At the r2SCAN level, N2 Nb1 Ta1 (P3m1, No. 156) shows a density of states within about 0.2 eV of the Fermi energy of 0.224 states/eV per atom.
At the PBEsol level, Pb2CuReO6 (Fm-3m) shows a formation energy per atom of -1.17 eV atom⁻¹.